DFT results

With HISS, we obtain for O-deficient site (V_O) with added S close to the a-Al2O3/a-In3GaZn2O8 interface (a-Al2O3 side of interface 1, d = 0.4 Å) (remark: one site in one model; shallow levels aren't counted; the passivant doesn't stay bonded at the defect; a more oxidized form may be more stable; its depth differs with its charge) an energetically favored charge state with the Fermi level at the top of the valence band of amorphous In3GaZn2O8 of 6 e. With HSE06 hybrid DFT, we obtain for N substituting for O near the a-HfO2/a-In3GaZn2O8 interface (a-In3GaZn2O8 side of interface 1, d = 0.5 Å) (remark: one site in one model; shallow levels aren't counted; includes a wider rearrangement of the stack; a more oxidized form may be more stable) an energetically favored charge state with the Fermi level at the top of the valence band of amorphous In3GaZn2O8 of 5 e and a stable charge state with the Fermi level at the conduction band minimum of a-In3GaZn2O8 of -1 e.